Computed values

crystal	space group	method	result
Sr2ScGaO5	Ima2	r2SCAN	mean on site force constant (Sr) 118 N/m; mean on site force constant (Sc) 272 N/m; mean on site force constant (Ga) 359 N/m; mean on site force constant (O) 177 N/m
RbMnP	P4/nmm	r2SCAN+rVV10	mean on site force constant (Rb) 41 N/m; mean on site force constant (Mn) 106 N/m; mean on site force constant (P) 110 N/m
CsSmO2	P63/mmc	r2SCAN	mean on site force constant (Cs) 61 N/m; mean on site force constant (Sm) 194 N/m; mean on site force constant (O) 105 N/m
VO(AsO4)	P21/c	r2SCAN+rVV10	mean on site force constant (V) 602 N/m; mean on site force constant (As) 728 N/m; mean on site force constant (O) 290 N/m
perovskite NdRhO3	Pnma	r2SCAN	mean on site force constant (Nd) 212 N/m; mean on site force constant (Rh) 428 N/m; mean on site force constant (O) 191 N/m
RbSnSe2S	P-1	r2SCAN+rVV10	mean on site force constant (Rb) 23 N/m; mean on site force constant (Sn) 191 N/m; mean on site force constant (Se) 102 N/m; mean on site force constant (S) 111 N/m
scandium sesquiselenide	R-3m	r2SCAN+rVV10	mean on site force constant (Sc) 126 N/m; mean on site force constant (Se) 109 N/m
alpha-hexaboron monoxide	-	r2SCAN	mean on site force constant (B) 414 N/m; mean on site force constant (O) 442 N/m
SrMgCoF6	P-31c	r2SCAN+U	mean on site force constant (Sr) 125 N/m; mean on site force constant (Mg) 203 N/m; mean on site force constant (Co) 220 N/m; mean on site force constant (F) 104 N/m
MgCdSi2P4	I-4	r2SCAN	mean on site force constant (Mg) 103 N/m; mean on site force constant (Cd) 95 N/m; mean on site force constant (Si) 239 N/m; mean on site force constant (P) 191 N/m
α-sodium monouranate	-	r2SCAN	mean on site force constant (Na) 50 N/m; mean on site force constant (U) 693 N/m; mean on site force constant (O) 169 N/m
SrCuSn2	Cmcm	r2SCAN	mean on site force constant (Sr) 54 N/m; mean on site force constant (Cu) 67 N/m; mean on site force constant (Sn) 97 N/m